DFT results

DFT-PBE run on In3PAsSb [#44] finished: lattice parameter a = 4.431 angstrom, length of lattice vector b = 4.431 angstrom, c = 18.75 angstrom, crystal density = 5.160 g/cm³, mean distance to the closest neighbouring atom = 2.682 angstrom
DFT-PBEsol run on MnCo2NiAl4 [#47], P4/mmm-ordered finished: lattice parameter a = 2.811 angstrom, length of lattice vector b = 5.743 angstrom, c = 5.744 angstrom, crystal density = 6.078 g/cm³, mean distance to the closest neighbouring atom = 2.469 angstrom